Simulation summary

Task: estimate the PBEsol on HSE06 geometries result for a nearest-neighbor Al_In–Zn_In pair in c-In2O3 (charge 0, spin 1/2, on the In site with 6 O at a mean 2.18 Å and the In site with 6 O at a mean 2.19 Å, about C1 symmetry, nucleus: In with 6 O at 2.12 to 2.24 Å, 2.24 Å from the atom with the most spin) (remark: a lower, rearranged state exists; the isotropic part lacks core polarization).
Answer: A_iso(¹¹⁵In) -92.9 MHz and anisotropic ¹¹⁵In hyperfine interaction constant b (A∥ = a + 2b) -2.12 MHz

Task: estimate the HSE06 hybrid DFT result for a nearest-neighbor Li_Zn–F_i pair in InGaZnO4 (space group P2/m) (Ga and Zn ordered in rows, charge +1, spin 3/2, about C1 symmetry, nucleus: In with 6 O at 2.15 to 2.25 Å, 5.08 Å from the atom with the most spin) (remark: the isotropic part lacks core polarization).
Answer: A_iso(¹¹⁵In) -4.25 MHz and anisotropic ¹¹⁵In hyperfine interaction constant b (A∥ = a + 2b) 0.09 MHz

Task: estimate the PBEsol on HSE06 geometries result for a nearest-neighbor S_P–V_In pair in cubic InP (space group F-43m) (charge 0, spin 1, about Cs symmetry, nucleus: In with 4 P at 2.54 to 2.56 Å, 2.55 Å from the atom with the most spin, mean of 2 alike) (remark: the ground state is unsure; the isotropic part lacks core polarization).
Answer: A_iso(¹¹⁵In) -40.0 MHz and anisotropic ¹¹⁵In hyperfine interaction constant b (A∥ = a + 2b) -0.92 MHz

Q: What does r²SCAN on HSE06 geometries give for a nearest-neighbor In_Si–Co_i pair in Si-I (charge 0, spin 1, about C3v symmetry, nucleus: In with 4 Si at 2.47 to 2.59 Å and 1 Co at 2.57 Å, part of the defect, 2.57 Å from the atom with the most spin) (remark: the isotropic part lacks core polarization; in a test radical the isotropic part was over 25% off the all-electron value)?
A: The A_iso(¹¹⁵In) is -8.13 MHz and the anisotropic ¹¹⁵In hyperfine interaction constant b (A∥ = a + 2b) is -12.9 MHz.